Simulation summary

alpha-aluminum(III) oxide, Ge replacing Al complexed with C replacing Al, charge +1, spin 1/2, about C3 symmetry by DD-PBE0 on HSE06 geometries => net unpaired spin on all aluminum atoms combined 0.05 electrons, net unpaired spin on all carbon atoms combined 0.69 electrons, net unpaired spin on all germanium atoms combined 0.00 electrons, net unpaired spin on all oxygen atoms combined 0.27 electrons